Computed values

Within r2SCAN+rVV10 + SOC, a vacancy of B beside an adatom of H in free-standing monolayer h-BN (remark: such values missed their lab check) is found to have a (0/-) thermodynamic transition level above the valence band edge of 1.91 eV and a defect level ε(0/-1) with respect to the vacuum level of -4.14 eV. Within B2GP-PLYP-D3(BJ)//ωB97X-D3(BJ), the gas-phase dissociative ionization e⁻ + PH2(OtBu) → PH(OtBu) + H⁺ + 2 e⁻ (remark: not checked against measurements) is found to have a 0 K thermochemical threshold energy of 16.71 eV. thermal atomic layer deposition of Mo3Si from MoO2Br2, followed by Si2Cl6 and then H2, on the Si-terminated Mo3Si(110) surface (doses: 10 Pa for 2 s then 100 Pa for 10 s then 100 Pa for 10 s, with 5 s purges) was studied in a mean-field microkinetic model on optB88-vdW//rev-vdW-DF2 (worse than guessing on published processes) (remark: this model missed its lab check; saturation is unsure, as dense layers rebuild the surface; self-limited growth, off the film's composition, with solid SiO2 favoured; the amount may depend on the film's assumed reach), where its net Mo growth per cycle at 400 °C equals 0.88 atoms/nm² and its net Si growth per cycle at 400 °C equals 0.53 atoms/nm². the sublimation 1/2 Ga2(C7H17N2)2Cl2H2(s) → GaC7ClH18N2(g) (C7H17N2 has SMILES CN(C)CC(C)(C)C[NH-]) (molecular solid, P21/c, 2 f.u. per primitive cell) was studied in PBE0-D4//rev-vdW-DF2 (remark: the same calculation in rev-vdW-DF2 missed its lab check on differences between like compounds), where its energy of sublimation in the static-lattice approximation equals 124.7 kJ/mol and its enthalpy of sublimation at 298 K, estimated as the static sublimation energy minus 2RT equals 119.8 kJ/mol. The reaction GeH4 → GeH3* + H* on p(2×2) asymmetric-dimer structure of clean Ge(100) (surface cell area 1.28 nm²) was studied in rev-vdW-DF2//r2SCAN+rVV10 (remark: not checked against measurements), where its reaction energy to the adsorbed products, relative to the separated reactants equals -1.13 eV. Within LAK on r2SCAN geometries, a Zn atom (bonded to 4 O; to 5 O without the defect; 3.71 Å from the defect) at an O vacancy holding one H (charge +1; as H on metal; the missing O was bonded to 1 In, 1 Ga and 2 Zn; nearest metals Ga at 1.9 Å, In at 2.2 Å, Zn at 2.3 Å, Zn at 2.5 Å and Zn at 3.6 Å) in amorphous InGaZnO4 (cooled at 270 K/ps) (remark: such values missed their lab check; a learned potential made the glass; includes a lasting rearrangement of the glass) is found to have a ⁶⁷Zn NMR quadrupolar coupling parameter C_Q of 21.6 MHz. Within r2SCAN, wurtzite GaN with Li on 4.17% of the cation sites and P on 4.17% of the cation sites (stress-free, one quasi-random Ga44Li2P2N48 cell) (remark: not checked against measurements) is found to have an ε_11^S (static, ⊥ c) of 10.04 and a static dielectric constant along c at fixed strain of 11.02. Within binary-encounter-Bethe (BEB) theory on Hartree-Fock orbitals with an ωB97M-V threshold, gaseous InMe2(NC4H8) (name: dimethyl(pyrrolidino)indium) (remark: not checked against measurements) is found to have a total electron ionization cross section at 8 eV of 0.137 Å², a total electron ionization cross section at 10 eV of 0.604 Å², a total electron ionization cross section at 12 eV of 1.40 Å², a total electron ionization cross section at 15 eV of 3.44 Å², a total electron ionization cross section at 20 eV of 8.27 Å² and a total electron ionization cross section at 30 eV of 15.2 Å². Within r2SCAN molecular dynamics, the recoil ejection of O from the surface of α-cristobalite SiO2(101) with 4.9 Si-CH3 per nm² (kick along the outward normal to the O atom, which has 2 O-Si bonds to the surface and lies 2.45 Å below the highest atom, 1.63 nm² cell at 0 K, one trajectory after a recoil of 11.92 eV) is found to have a force pulling the O atom back toward the surface at 78.77 fs of 0.07 eV/Å, a force pulling the O atom back toward the surface at 102.56 fs of 0.01 eV/Å, a force pulling the O atom back toward the surface at 127.67 fs of 0.05 eV/Å and a force pulling the O atom back toward the surface at 151.67 fs of 0.04 eV/Å. Within B2GP-PLYP-D3(BJ)//ωB97X-D3(BJ), gaseous SiMeF (name: fluoro(methyl)silicon) is found to have an EA (adiabatic) of 0.35 eV. the gas-phase reaction Nb(NtBu)(NEt2)3 → Nb(NtBu)(NEt2)2 + NEt2 was studied in ωB97M-V//PBE0-D3(BJ) (remark: not checked against measurements), where its bond dissociation energy at 298 K (as an enthalpy) equals 344.3 kJ/mol, its Gibbs free energy of reaction at 298 K and 1 bar equals 281 kJ/mol, its Gibbs free energy of reaction at 500 K and 1 bar equals 237 kJ/mol and its Gibbs free energy of reaction at 700 K and 1 bar equals 192 kJ/mol. P_{In} in InAs (net charge +2 e) was studied in r2SCAN (remark: the host's gap nearly or wholly closes in this functional), where its harmonic phosphorus–arsenic stretch constant for the 4 closest arsenic atoms equals 4.0 eV/Å².